| Crystal | Symmetry | System | Functional | Remark | Result |
|---|---|---|---|---|---|
| SrHfB2C2 | P-3m1 | (11-20) surface, 4.4 Å film | r²SCAN | - | work function 2.5 eV |
| Cu2AsCl | P3m1 | - | GGA-PBEsol | - | volume 17 A^3/atom |
| rhombohedral beta-CuCNS | - | substitutional Sb impurity at the C site (Sb_C), on 1 of 8 sublattice sites | HSE | - | calculated E_LUMO − E_HOMO 1.237 eV; total spin moment ms of the cell 1 μB; largest atomic spin magnetic moment 0.599 μB |
| Ir3Co | P-6m2 | (11-20)-oriented surface, 6.7-Å-thick slab | r²SCAN | - | magnetization M 0.8 μB per atom |
| Li5RuO4 | C2/m | - | GGA-PBEsol | - | heat of formation -1.7 eV/atom |
| LaY2ScIn4 | R-3m | - | HSE | - | calculated electronic band gap 0.0 eV |
| Heusler MnCo2Si | - | substitutional Ag impurity at the Si site (Ag_Si), on 1 of 8 sublattice sites | BEEF-vdW | - | substitutional energy 3.2 eV |
| strontium aluminum niobate | I4/m | neutral Al vacancy (V_Al), relative to the pure elements, supercell of 40 atoms | GGA-PBEsol | - | ΔEf 12.7 eV |
| SrZn2Al5 | Immm | substitutional Cd impurity at the Al site (Cd_Al) (7-fold site), on 1 of 20 sublattice sites | r²SCAN | - | a 4.201 Å; cell parameter along the b axis 7.324 Å; c 10.01 Å; average bond length at the dopant site (7 nearest neighbors) 2.817 Å; relative change in volume per atom 0.687 % |
| ordered LiBr0.5I0.5 | I-42d | (1 1 0)-oriented surface, 6.4-Å-thick slab | r²SCAN | - | electron affinity (EA) 1.6 eV |
| Mg2Sc3Hf | P4/mmm | - | PET-MAD-S 1.6 (machine-learned potential) | - | volume 24 A^3/atom |
| cadmium tin phosphide chalcopyrite | - | substitutional Sc impurity at the Cd site (Sc_Cd), on 1 of 8 sublattice sites | r²SCAN | - | substitutional energy -1.0 eV |
| scandium oxybromide | Pmmn | - | rVV10 | doubtful | reciprocal of the direction-averaged inverse hole effective mass 1.589 m_e |
| NbW5Mo4 | P4/mmm | (110) surface, 8.9 Å film | HSE | - | work function 4.8 eV |
| YNi4Sn6 | I-42m | (0 0 1)-oriented surface, 9.3-Å-thick slab | HSE | - | calculated electronic band gap 0.0 eV |
| MoZnInF6 | P312 | (11-20)-oriented surface, 5.5-Å-thick slab | GGA-PBEsol | - | surface formation energy 0.5 J m-2 |
| LaThPt4Si4 | C2/m | substitutional Al impurity at the Si site (Al_Si) (site 2 of 2), on 1 of 12 sublattice sites | HSE | doubtful: the cells may differ in a second way, such as a distortion that only some of them made, so their differences needn't come from the stated change | average DOS within approximately ±0.4 eV of the Fermi level 0.341 states/eV per atom |
| beta-molybdenum diboride | R-3m | substitutional S impurity at the B site (S_B) (site 2 of 2), on 1 of 16 sublattice sites | GGA-PBEsol | - | average DOS within approximately ±0.4 eV of the Fermi level 0.283 states/eV per atom |
| Cd3HgZn3Te7 | Cm | - | DD-RSH-CAM | - | calculated maximum gap around the Fermi energy 1.497 eV; calculated E_LUMO − E_HOMO 1.497 eV |
| Ag3Sn4 | C2/m | (0 0 1)-oriented surface, 11.1-Å-thick slab | HSE | doubtful: it includes the strain energy of another functional's geometry | surface formation energy 0.6 J m-2 |
| Cu3AgIn4Te8 | R3m | - | PET-MAD-S 1.6 (machine-learned potential) | - | incompressibility 42 GPa |
| Zr4C2TeSe | P-6m2 | - | MACE-MPA-0 (machine-learned potential) | - | volume 17 A^3/atom |
| RuCo4Cu3 | Pmmm | - | GGA-PBEsol | - | average DOS within approximately ±0.4 eV of the Fermi level 1.228 states/eV per atom; spin polarisation near the Fermi level -40.80 %; largest atomic spin magnetic moment 1.592 μB |
| Sc3Ir2Cu | P4/mmm | - | GGA-PBEsol | - | average DOS within approximately ±0.2 eV of the Fermi level 0.437 states/eV per atom; polycrystalline shear modulus in the Voigt-Reuss-Hill approximation 66.00 GPa; Young's modulus E in the Hill approximation 171.5 GPa; single-crystal elastic constant C11 243.2 GPa; single-crystal elastic constant C12 95.98 GPa; single-crystal elastic constant C13 105.3 GPa |
| Hf2ZrIr9 | P4/mmm | - | GGA-PBEsol | - | average DOS within approximately ±0.4 eV of the Fermi level 0.733 states/eV per atom |
| KSrSb | P63/mmc | substitutional Ca impurity at the K site (Ca_K), on 1 of 16 sublattice sites | r²SCAN+rVV10 | doubtful | substitutional energy 0.8 eV |
| KHBr2 | P63/mmc | - | MACE-MPA-0+D3(BJ) (machine-learned potential) | - | volume 35 A^3/atom |
| Cs2K2HgSb2 | R-3m | (11-20) surface, 15.2 Å film | GGA-PBEsol | - | calculated electronic band gap 0.6 eV |
| Sc6NiGa2 | P-62m | neutral Ga vacancy (V_Ga), relative to the pure elements, supercell of 27 atoms | HSE | doubtful: it includes the strain energy of another functional's geometry | ΔEf 2.5 eV |
| LaCu2InGe | P4/nmm | (100) surface, 4.3 Å film | r²SCAN | - | mean nearest-neighbor separation 2.598 Å; extent of the slab's atomic coordinates along the surface normal 2.386 Å; shortest nearest-neighbor distance 2.395 Å |
| Ge4Si | Cm | P substituting for Si (site 2 of 2), 1 in 6 | PET-MAD-S 1.6+D3(BJ) (machine-learned potential) | - | substitutional energy 0.4 eV |
| W2MoVO8 | Cmmm | (0 1 0)-oriented surface, 3.4-Å-thick slab | PET-OMat-S (machine-learned potential) | - | surface formation energy 1.0 J m-2 |